First-principles data

GaIn₂AlN₄ (I4̄, no. 82) by LDA => theoretical minimum vertical band gap 1.121 eV